CoCuAl2 (Pmc21) by SevenNet-0 (machine-learned potential) -> modulus of rigidity (Hill average) 37.79 GPa, Hill Young's modulus EH 103.3 GPa
Au3 S2 Se4 Y3 (R3) by DFT-PBE (remark: doubtful) -> modulus of rigidity (Hill average) 12.09 GPa, Hill Young's modulus EH 33.02 GPa, Hill-averaged Poisson ratio 0.365, vL (polycrystal) 2.980 km/s, S-wave velocity of the polycrystalline material 1.372 km/s, elastic-constant Debye temperature TD 154.1 K
ScInAl2O6 (R3) by MACE-MPA-0 (machine-learned potential) -> modulus of rigidity (Hill average) 96.71 GPa, Hill Young's modulus EH 243.8 GPa, elastic stiffness constant C11 356.2 GPa, elastic stiffness constant C12 151.8 GPa, elastic stiffness constant C13 85.98 GPa, elastic stiffness constant C33 228.1 GPa
ordered LiTa0.5Nb0.5O3 (R3) by MACE-MPA-0 (machine-learned potential) -> modulus of rigidity (Hill average) 68.53 GPa, Hill Young's modulus EH 169.3 GPa, elastic stiffness constant C11 196.9 GPa, elastic stiffness constant C12 51.73 GPa, elastic stiffness constant C13 62.24 GPa, elastic stiffness constant C33 213.3 GPa
In2GaAlSb4 (Cm) by DFT-PBE -> modulus of rigidity (Hill average) 23.07 GPa, Hill Young's modulus EH 58.33 GPa, maximum zone-centre phonon frequency ω_max of the modelled cell 290.4 cm⁻¹, mixing energy relative to Ga3AlSb4 and In3AlSb4 in the Cm structure 3.352 meV/atom, Hill-averaged Poisson ratio 0.264, HV (empirical estimate) 3.484 GPa
Ag1 Cu1 La2 Si2 (P-6m2) by MACE-MPA-0 (machine-learned potential) -> modulus of rigidity (Hill average) 31.86 GPa, Hill Young's modulus EH 81.07 GPa, elastic stiffness constant C11 123.5 GPa, elastic stiffness constant C12 43.16 GPa, elastic stiffness constant C13 37.58 GPa, elastic stiffness constant C33 71.53 GPa
Bi1 Li1 O3 (R-3) by DFT (LDA) -> modulus of rigidity (Hill average) 32.16 GPa, Hill Young's modulus EH 85.08 GPa, elastic stiffness constant C11 176.6 GPa, elastic stiffness constant C12 87.13 GPa, elastic stiffness constant C13 35.11 GPa, elastic stiffness constant C33 101.2 GPa
Al4 As1 Bi3 O12 (R3m) by MACE-MPA-0 (machine-learned potential) -> modulus of rigidity (Hill average) 36.18 GPa, Hill Young's modulus EH 97.92 GPa, elastic stiffness constant C11 261.4 GPa, elastic stiffness constant C12 95.23 GPa, elastic stiffness constant C13 23.33 GPa, elastic stiffness constant C33 214.9 GPa